Compound  System  Theory  Remark  Result
oxygen-vacancy–nitrogen complex near the interface of an amorphous HfO2 film on amorphous SiO2  2.7 Å deep in a-HfO2, measured from interface 1  TASK  one site in one model; a metastable level in HSE06; the same calculation in HSE06 missed its lab check  +1/0 trap level above the valence band edge of amorphous HfO2 1.35 eV; 0/-1 trap level above the valence band edge of amorphous HfO2 1.53 eV
oxygen-vacancy–fluorine complex near the interface of an amorphous HfO2 film on amorphous Al2O3  1.9 Å deep in a-HfO2, measured from interface 1  HSE06  one site in one model; a nearby site is lower; a lower state of another sort isn't counted; this method missed its lab check  +1/-1 trap level above the valence band edge of amorphous HfO2 4.46 eV